At the PET-OMAD-S (machine-learned potential) level, lanthanum aluminum germanide (LaAlGe) [I41md, No. 109] shows a formation energy of -0.7 eV per atom. At the PET-OMAD-S (machine-learned potential) level, full-Heusler AuBa2Sb shows a formation energy of -0.9 eV per atom. At the DFT-PBEsol level, MgCaSbH [P4/nmm, No. 129] shows a formation energy of -0.7 eV per atom. According to PET-OMat-S (machine-learned potential), IrW2Ta2 [I4/mmm, No. 139] has a formation energy of -0.2 eV per atom. According to DFT-PBEsol, Li3H3ICl2Br3 [Cm, No. 8] has a formation energy of -1.0 eV per atom. According to DFT-PBEsol, AlInHg2Br4 [Cm, No. 8] has a formation energy of -0.8 eV per atom. At the DFT-r2SCAN level, Ga3MgO [Pm-3m, No. 221] shows a formation energy of -0.1 eV per atom. At the r2SCAN+rVV10+SOC level, SnZn2Hf2 [Cmmm, No. 65] shows a formation energy of -0.3 eV per atom. At the DFT-PBEsol level, Sr2Pb [Fm-3m] shows a formation energy of -0.5 eV per atom. According to DFT-PBEsol, NbWGe2 [P-6m2, No. 187] has a formation energy of -0.1 eV per atom. At the WC level, Au2RbCsBr2F4 [Cm, No. 8] (remark: doubtful: it relaxed to a cell whose proportions differ from the given one's by over 8%) shows a formation energy of -1.6 eV per atom. According to DFT-PBEsol, ZnAg2Sc [Fm-3m, No. 225] has a formation energy of -0.3 eV per atom.